Calculated properties

With DD-r2SCAN + one-dimensional multiphonon theory with HSE06 coupling, we obtain for a manganese-on-titanium substitution in anatase TiO₂ (I4₁/amd) (N↑ − N↓ equivalent to 2 μB at q = +1 and 3 μB at q = 0) (remark: the same atoms are lower as another defect; the spin is unsure; may be a broken-symmetry spin state; other routes probably dominate; such values missed their lab check badly, and real capture can be far faster) an electron capture cross-section σ_n at 300 K via direct multiphonon emission, defect charge q = +1 before capture of 7.6e-22 cm². Calculations on F-43m ZnSe containing 6.9×10²⁰ cm⁻³ of In_Zn defects (3.12% of Zn sites) (periodic dopants in charge state q = 0, undoped lattice parameters from r2SCAN, w/o SOC) with LAK on r2SCAN geometries (remark: not checked against measurements; its carriers are neither clearly free nor bound) yield a spin magnetic moment per dopant atom of 0.93 Bohr magnetons, a magnetisation projected onto the In atom of 0.24 Bohr magnetons and a local magnetic moment on the neighbors of In of 0.35 Bohr magnetons. Calculations on Fe on Dy's site in Dy2O3 (Ia-3) (on the 8a site with 6 O neighbours at a mean 2.28 Å) with DFT-HSE06 (remark: this method missed its lab check on levels) yield a ZPL position for hole capture by a center of charge -1 of 3.43 eV, a relaxation energy for hole capture in charge state -1 of 1.18 eV, an average phonon energy ⟨ħω⟩ for hole trapping at a defect of charge -1 of 56 meV, a lower bound to the Huang-Rhys S factor for hole capture at a centre in charge state -1 of 21.0, a classical activation energy for non-radiative capture of a hole by the defect with charge -1 of 1.07 eV and a photoluminescence peak energy for radiative recombination of a valence-band hole with the defect in charge state -1 of 2.25 eV. Calculations on the reaction Ga-O + NH3 → Ga-NH2 + H-O of one molecule with one Ga-O bond in a-InGaZnO₄ (reaction at Ga in 4-fold O coordination, cleaving a representative 1.84 Å bond to O that is linked to 2 Ga and 1 Zn at 111° and 113° to the cleaved bond) with transition-state theory on r2SCAN+rVV10 (remark: not checked against measurements; a learned potential made the glass; other bonds change too; the search is unsure in glasses with a metal; the attacked bond doesn't fully break; no tunnelling or back reaction) yield a log10 of the number of reactions per bond per second at 400 °C when equilibrated with the gas at 1 bar of -15.0 and a log10 of the number of reactions per bond per second at 900 °C when equilibrated with the gas at 1 bar of -6.6. With HSE06 (relaxed in HSE06), we obtain for the Cl_O defect in a-In-Zn-O (In/Zn = 1/5) (remark: a learned potential made the glass; not checked against measurements; the sites that gave a value needn't be typical; some of the neutral vacancies are shallow in r2SCAN, and may ionise in a larger cell) a standard deviation over sites of the Fermi level, counted upwards from the conduction band minimum, at which the ion takes two electrons and parts into a neutral O vacancy and a distant ion (charge +1) of 0.27 eV. Calculations on the etch step Cl2(g) → Cl (held as an anion, near the surface but with no covalent bond to it) + Cl (on the site's own Si and its neighbour Ge), with the surface's Si-Ge parted (the first reaction of Cl2 near the Si-Ge back bond of (*Ge)2(*GeCl)SiCl; Ge in place of three of the site's Si neighbours) on Si(100)-(2×1), with one Cl on each dimer atom (1.18 nm² cell) with r2SCAN+rVV10 (remark: so low a frequency is only rough) yield a lower-bound value of the transition structure's imaginary frequency of 80 1/cm. With DFT-HSE06, we obtain for the H-decorated V_O near the interface between amorphous Al₂O₃ and the (2̄01) face of β-Ga₂O₃ (0.7 Å into the a-Al₂O₃ from interface 2) (remark: one site in one model; a lower structure may be missing; the passivant doesn't stay bonded at the defect; binding against interstitial H probably comes from the glass's unlike sites, not an attraction; its depth differs with its charge; not checked against measurements) a binding energy (positive if bound) relative to interstitial H 4.3 Å into the β-Ga2O3 (Fermi level at mid-gap of β-Ga2O3) of 1.12 eV. With rev-vdW-DF2, we obtain for N2O adsorbed on Ir(111) precovered with 9.7 O per nm² (1.03 nm² cell) (remark: this method missed its lab check on clean surfaces; the search may have missed a lower arrangement of the layer) a binding energy to the surface (negative if bound) of -0.22 eV. Calculations on the reaction Hf(CO)* + 4 F* → Hf vacancy + HfF4(CO)(g) at a top Hf atom (originally bonded to 6 F) on amorphous HfOF₂ (1.39 nm² surface cell) with ωB97M-V//r2SCAN+rVV10 (remark: not checked against measurements; a state may be metastable; one site of one small amorphous model) yield an E_des of the etch product of 3.21 eV. Calculations on surface decomposition of AlCl₂* to AlCl* + Cl* on the Al termination of NiAl(100) with harmonic transition-state theory on optB88-vdW//rev-vdW-DF2 (remark: the same calculation in rev-vdW-DF2 missed its lab check on barriers) yield a decadic logarithm of the forward rate coefficient in s⁻¹ at 200 °C of 11.7, a decadic logarithm of the forward rate coefficient in s⁻¹ at 300 °C of 11.9, a decadic logarithm of the forward rate coefficient in s⁻¹ at 400 °C of 12.1 and a log10 of the reverse reaction rate per site in s⁻¹ at unit coverages and 300 °C of 6.9. With r2SCAN with half a core hole, we obtain for an O atom (neighbours Ga at 1.90 Å (which has 6 O), In at 2.11 Å (5 O), In at 2.18 Å (6 O)) in amorphous InGaO_x (In/Ga = 3/1) (defect-free quenched configuration #7, spectral broadening 1 eV, measured ZnO peak used as the energy calibration standard) (remark: not checked against measurements; a learned potential made the glass) an oxygen K-edge photoabsorption cross section at peak 1 of 3 of 0.82 Mb, a maximum cross-section σ_max of O K-edge absorption peak 2 of 3 of 0.93 Mb and a σ_peak (O K-edge XAS, peak 3 of 3) of 0.96 Mb. With G0W0@ωB97X-D3(BJ)//ωB97X-D3(BJ), we obtain for gaseous TeMeCl (name: chloro(methyl)tellurium) (remark: not checked against measurements) an ionisation energy of occupied level 2, counted from the highest, degenerate levels grouped of 10.9 eV, an ionisation energy of occupied level 3, counted from the highest, degenerate levels grouped of 12.0 eV, an ionisation energy of occupied level 4, counted from the highest, degenerate levels grouped of 12.3 eV, an ionisation energy of occupied level 5, counted from the highest, degenerate levels grouped of 13.0 eV, an ionisation energy of occupied level 6, counted from the highest, degenerate levels grouped of 15.2 eV and an ionisation energy of occupied level 7, counted from the highest, degenerate levels grouped of 19.1 eV. Calculations on the band of the C-O stretch of O bonded to C and Ru (the higher in wavenumber of 2 such; one mode per cell) at the reacting site after the step W(CO)6 → W(CO)5* + CO* on bare Ru(0001) (1.0 nm² cell) with rev-vdW-DF2 (remark: not checked against measurements; the product may have lower forms) yield an infrared band strength per cell for out-of-plane polarisation of 1.3 km/mol. With optB88-vdW//rev-vdW-DF2, we obtain for the HCO–H bond-breaking step CHOH* → HCO* + H* on Al-terminated D023-ZrAl₃(110) (remark: not checked against measurements) a reaction energy with each species adsorbed separately of -0.80 eV. Calculations on gaseous GeOBr2 (name: dibromooxogermanium) with binary-encounter-Bethe (BEB) theory on Hartree-Fock orbitals with an ωB97M-V threshold (remark: not checked against measurements) yield an electron-impact total ionization cross section (TICS) at 12 eV of 0.169 Å² and an electron-impact total ionization cross section (TICS) at 15 eV of 1.47 Å². With transition-state theory on r2SCAN+rVV10 with PBEsol's prefactor, we obtain for a single Mg atom adsorbed at the B step edge (triangular microfacet) of Ti(0001) (remark: this method missed its lab check on barriers) an interlayer mass-transport rate per path, hopping mechanism, downward, at 25 °C of 0.86 s⁻¹, an interlayer mass-transport rate per path, hopping mechanism, downward, at 100 °C of 280 s⁻¹, an interlayer mass-transport rate per path, hopping mechanism, downward, at 250 °C of 200000 s⁻¹ and an interlayer mass-transport rate per path, hopping mechanism, downward, at 400 °C of 7.9e+06 s⁻¹. Calculations on Cr on Rh's site in RhSi (Pnma) with PBEsol on r2SCAN geometries (remark: not checked against measurements) yield a heat of solution of chromium (references: bulk Cr and bulk Rh) of 1.75 eV. Calculations on I(ads) on Pt(111) with optB88-vdW//rev-vdW-DF2 (remark: the same calculation in rev-vdW-DF2 missed its lab check) yield a binding energy to the surface (negative if bound) of -2.88 eV and an E_form using HI gas and H₂ gas as references of -1.80 eV. With PBEsol with a finer k-mesh on r2SCAN+rVV10 geometries, we obtain for an MFM capacitor of P4mm-phase PbTiO₃ (001) with its O-terminated IrO₂(110) top and bottom electrodes shorted (11 cation planes thick, ending in TiO2, rutile IrO2 strained to fit the film, abrupt single-domain model) (remark: the same calculation in HSE06 missed its lab check; an electrode reconstructed; a band edge is near the Fermi level in r2SCAN+rVV10, so carriers may spill into the film) a φ_Bn at the interface where P points from the electrode into the film of 1.42 eV, an n-type SBH (polarization into the interface) of 0.97 eV, a hole SBH at the interface on the tail side of the polarization vector of 0.23 eV and a hole Schottky barrier height with polarization pointing toward the interface of 0.68 eV. Calculations on a Co atom (in C11H10Co2O5; bonded to 5 C, and to 2 Co of the surface) of the adsorbed product of the step CCTBA → CO* + C11H10Co2O5* (CCTBA dissociates at its Co-C bond) on bare Co(0001) (coverage 1.19 per nm²) with r2SCAN ΔSCF on r2SCAN+rVV10 geometries (remark: its lab check passed, but had no case like this; the product may have lower forms; less sure for a transition metal in a compound) yield a ΔE_B(Co 2p3/2) relative to the substrate line of 0.66 eV, an initial-state contribution to the substrate-referenced cobalt 2p3/2 binding-energy shift of 0.16 eV and a Co 2p3/2 core-level shift from the substrate line (final-state part only) of 0.50 eV. With DD-PBE0 on HSE06 geometries, we obtain for a vacancy of O in ZrSiO4 (I41/amd) (charge +1, spin 1/2, about Cs symmetry, nucleus: Si with 3 O at 1.61 Å, with the most spin) (remark: this charge is never the stable one; the isotropic part lacks core polarization) a ²⁹Si isotropic hyperfine coupling constant of -493 MHz and an axial spin-dipolar term b of the ²⁹Si A-tensor (A∥ = a_iso + 2b) of -40.8 MHz. Calculations on B interface diffusion at the Rh(111) ∥ Ti(0001) CSL interface (coincidence lattice with 16:13 surface cells, θ = 13.9°, ε(Ti) = 1.6%, 1.6%) with RPBE (remark: the same calculation in r2SCAN missed its lab check; an idealized interface; metastable, as the host can rebuild around the defect) yield a ΔE for moving the solute from its most stable bulk Rh site to the segregation site (negative = downhill) of -0.21 eV. With DFT-r2SCAN, we obtain for an O atom (bonded to 4 In; 2.97 Å from the defect) at an O vacancy holding one H (charge +1; as H on metal; the missing O was bonded to 3 In and 1 Zn; nearest metals In at 1.8 Å, In at 2.0 Å, Zn at 2.2 Å, In at 2.4 Å and In at 3.4 Å) in amorphous InZnO_x (In/Zn = 5/1) (remark: such values missed their lab check; a learned potential made the glass; includes a lasting rearrangement of the glass) an oxygen-17 quadrupolar coupling C_Q of -2.73 MHz and a η_Q of 0.52. Calculations on an O atom (bonded to 3 Zn; 2.95 Å from the defect) at an O vacancy holding one H (charge +1; as H on metal; the missing O was bonded to 1 Ga and 3 Zn; nearest metals Zn at 1.7 Å, Zn at 2.3 Å, Zn at 2.5 Å, Zn at 2.6 Å and Ga at 3.3 Å) in amorphous GaZnO_x (Ga/Zn = 1/2) with DFT-r2SCAN (remark: such values missed their lab check; a learned potential made the glass; includes a lasting rearrangement of the glass) yield an oxygen-17 quadrupolar coupling C_Q of 5.38 MHz and a η_Q of 0.27. Calculations on a tungsten-on-hafnium substitution next to a vacant zirconium site in HfZrO₄ (Pc) (polar orthorhombic phase, Hf and Zr in alternate (001) planes, charge -1, spin 1/2, about C1 symmetry, nucleus: W with 7 O at 1.82 to 2.38 Å, part of the defect, 4.86 Å from the atom with the most spin) with DFT-HSE06 (remark: transition-metal guests' couplings missed their lab check; this charge is never the stable one; the isotropic part lacks core polarization; in a test radical the isotropic part was over 25% off the all-electron value) yield a dipolar hyperfine constant T(¹⁸³W) (A∥ = A_iso + 2T) of 0.03 MHz. Calculations on the gas-phase dissociative ionization e⁻ + Co(vtms)(CO)2(NO) → Co(vtms)(CO)2⁺ + NO + 2 e⁻ (vtms: vinyltrimethylsilane) with B2GP-PLYP-D3(BJ)//ωB97X-D3(BJ) (remark: not checked against measurements) yield a thermodynamic threshold energy at 0 K of 7.84 eV. Calculations on the reaction Mo((CH3)3CN)2(N(CH3)2)2* → Mo((CH3)3CN)(N(CH3)2)2* + (CH3)3CN* on Si-terminated tetragonal MoSi2(112) precovered with 19.4 Mo per nm² (surface cell area 1.65 nm²) with optB88-vdW//rev-vdW-DF2 (remark: the same calculation in rev-vdW-DF2 missed its lab check on clean surfaces' barriers; an adsorbed state may be short-lived; only an estimate, as no saddle converged) yield a barrier height from the adsorbed reactant to the transition state of 0.25 eV. Calculations on one additional N atom incorporated in an amorphous Ta₄N matrix (avg. across cells) with r2SCAN on a learned potential's geometries (remark: exchange with the host's own atoms wasn't searched, and may be easier; a learned potential made the glass) yield a mean elementary jump distance along the easiest system-spanning path of 1.7 angstrom. With HSE06 on r2SCAN geometries, we obtain for an O atom (bonded to 3 In and 1 Ga; 3.28 Å from the defect) at an O vacancy (charge 0; the missing O was bonded to 3 In; nearest metals In at 1.7 Å, In at 2.0 Å, In at 2.2 Å, In at 3.2 Å and In at 3.3 Å) in amorphous In-Ga oxide (In:Ga = 2:1) (remark: such values missed their lab check; a learned potential made the glass) an oxygen-17 quadrupolar coupling C_Q of 3.55 MHz. With r2SCAN+rVV10, we obtain for GaN:Lu (33.3 cat%), layered hexagonal structure with the layers fixed flat (epitaxially strained to the (0001) plane of the wurtzite phase at 0% biaxial strain, single Ga₃₂Lu₁₆N₄₈ SQS) a unit-cell volume per cation site of 24.47 Å^3, a c/a ratio of 1.493 and a (σ_xx + σ_yy)/2 with z along the plane normal, tensile positive of -16.8 GPa. With DFT-HSE06, we obtain for Bi on Zn's site in wurtzite ZnO (P63mc) (charge +2, spin 1/2, about C3v symmetry, nucleus: O with 3 Zn at 2.06 to 2.07 Å and 1 Bi at 2.11 Å, 3.38 Å from the atom with the most spin) a ¹⁷O A-tensor eigenvalue of smallest magnitude of -32.2 MHz, a ¹⁷O A-tensor eigenvalue of intermediate magnitude of -32.2 MHz, a ¹⁷O A-tensor eigenvalue of largest magnitude of -118 MHz and an A_iso^core(¹⁷O) of 23.2 MHz. With DFT-r2SCAN, we obtain for an O atom (bonded to 1 In and 3 Ga; 3.00 Å from the defect) at an O vacancy holding one H (charge -1; as H on metal; the missing O was bonded to 1 In, 1 Ga and 2 Zn; nearest metals Zn at 1.8 Å, Zn at 1.9 Å, Ga at 2.1 Å, In at 2.4 Å and In at 3.4 Å) in amorphous oxide with a metal composition of In:Ga:Zn = 2:3:1 (remark: such values missed their lab check; a learned potential made the glass; metals trap two of the electrons, and in HSE06 such forms are almost never as stable as charge +1) an oxygen-17 quadrupolar coupling C_Q of 2.95 MHz and a η_Q of 0.55.